r2SCAN molecular dynamics predicts that one impact of a neutral 15 eV He atom on bare W(100) slab (incident along the normal, on a line that passes 1.21 Å from W at the top and 1.58 Å from W at the top, slab at 0 K) (remark: one trajectory, not a mean) has a final kinetic energy of the remaining atoms after 119 fs of 2.11 eV, a potential energy change at the end of the simulation (119 fs) of 2.03 eV and a heat carried away to the surrounding material via damping during the entire 119 fs simulation of 0.28 eV.